Computed values

[a mean-field microkinetic model on r²SCAN+rVV10//rev-vdW-DF2 (worse than guessing on published processes)] thermal ALD of CoSi2 on Si-terminated CoSi2(111) from CoCp(CO)2, then SiH4, then H2, doses: 10 Pa for 2 s then 100 Pa for 10 s then 100 Pa for 10 s, with 5 s purges (remark: this model missed its lab check; growth from the precursor alone may be false; the model has no sink for the precursor's carbon, so any that stays limits growth; self-limited growth): net Co growth per cycle (300 °C) = 5.7 atoms/nm², net Si growth per cycle (300 °C) = 11 atoms/nm², net Co growth per cycle (400 °C) = 3.9 atoms/nm², net Si growth per cycle (400 °C) = 7.7 atoms/nm²